Computed values

crystal & symmetry & case & method & result \\
\hline
cubic Sr$_4$H$_3$F$_5$ & P$\bar{4}$3m & - & GGA-PBEsol & v$_L$ (polycrystal) 5.122 km/s; shear sound speed (polycrystalline) 2.874 km/s; Debye temperature Θ$_D$ from the average sound velocity 377.8 K \\
cubic cadmium selenide & F$\bar{4}$3m & uniaxial [110] strain of -3% & bond-order (force field) & elastic strain energy 5.177 meV/atom; uniaxial stress (tension positive) -2.017 GPa \\